DFT results

NiVCl6 (R3, rhombohedral)
functional: r2SCAN+U
average volume per atom: 23.9 Å³/atom

Nb3P4 (P63/mmc, hexagonal)
functional: r2SCAN+rVV10
enthalpy of formation: -0.89 eV/atom

Li3GeS2 (R-3m, rhombohedral), (01-12) surface plane
functional: r2SCAN meta-GGA
surface energy γ: 0.52 J/m^2

MgMnScO4 (C2/c, monoclinic)
functional: r2SCAN+U
max. atomic moment: 3.34 Bohr magnetons
magnetic polarization J: 0.00 T
lowest energy among non-FM spin configurations, referenced to FM: -9 meV per magnetic atom

MgNiAl2O6 (R-3, rhombohedral)
functional: r2SCAN meta-GGA
shear elastic modulus: 136 GPa
Young modulus: 339 GPa

Cu2CSe3 (P1, triclinic)
functional: r2SCAN+rVV10
theoretical density: 5.47 g/cm3
energy above the lowest-energy combination of other phases: 59 meV per atom
atomisation energy per atom: 4.09 eV/atom
D(E_F): 0.27 per eV per atom

Ni2HfZrS6 (C2/m, monoclinic)
functional: r2SCAN+rVV10
magnetic moment: 0.00 μ_B/atom

Cu2Ga2O5 (P-1)
functional: r2SCAN meta-GGA
average volume per atom: 10.4 Å³/atom

Zn3CoTe5 (P21/c)
functional: r2SCAN+rVV10
enthalpy of formation: -0.35 eV/atom

Cs2SiP2 (Ibam, orthorhombic)
functional: r2SCAN meta-GGA
shear elastic modulus: 8 GPa
Young modulus: 22 GPa

NdNi2SbO6 (Pnma, orthorhombic)
functional: r2SCAN+U+rVV10
theoretical density: 6.93 g/cm3
energy above the lowest-energy combination of other phases: -17 meV per atom

NiGaS2 (P-3m1, trigonal)
functional: rev-vdW-DF2
average volume per atom: 18.3 Å³/atom

Sr4Mo4O11 (C2/m, monoclinic)
functional: r2SCAN meta-GGA
magnetic moment: 0.00 μ_B/atom

CoRu3As8 (P2/m)
functional: r2SCAN meta-GGA
compression modulus: 152 GPa

W2Mo2CH2 (Pbam, orthorhombic), (111) surface plane
functional: r2SCAN meta-GGA
surface energy γ: 2.54 J/m^2

In2S3 (P-3m1, trigonal)
functional: r2SCAN+rVV10
enthalpy of formation: -0.77 eV/atom
experiment: In2S3 (I41/amd): formation enthalpy -355.6 kJ/mol (298 K)

Sc6Ni8Ir8Si7 (Fm-3m)
functional: r2SCAN meta-GGA
enthalpy of formation: -0.79 eV/atom

MnInF3 (P213)
functional: r2SCAN+U
max. atomic moment: 4.28 Bohr magnetons
magnetic polarization J: 0.00 T
lowest energy among non-FM spin configurations, referenced to FM: -12 meV per magnetic atom

YGaO2 (P21/m, monoclinic)
functional: r2SCAN meta-GGA
theoretical density: 5.13 g/cm3
energy above the lowest-energy combination of other phases: 134 meV per atom
atomisation energy per atom: 5.90 eV/atom
D(E_F): 0.08 per eV per atom

Fe3RhO6 (Cm, monoclinic)
functional: r2SCAN+U
magnetic moment: 0.00 μ_B/atom

BaFeGaO4 (Cmc21, orthorhombic)
functional: r2SCAN meta-GGA
average volume per atom: 15.4 Å³/atom

CuFeSc2O5 (Pna21)
functional: r2SCAN+U
max. atomic moment: 3.37 Bohr magnetons
magnetic polarization J: 0.00 T
lowest energy among non-FM spin configurations, referenced to FM: -3 meV per magnetic atom

BaGa3SbO5 (P-1, triclinic)
functional: r2SCAN meta-GGA
enthalpy of formation: -2.01 eV/atom

Ba2CuO2(BO3) (I-42m)
functional: r2SCAN meta-GGA
theoretical density: 5.75 g/cm3
energy above the lowest-energy combination of other phases: 94 meV per atom
atomisation energy per atom: 5.47 eV/atom
D(E_F): 0.46 per eV per atom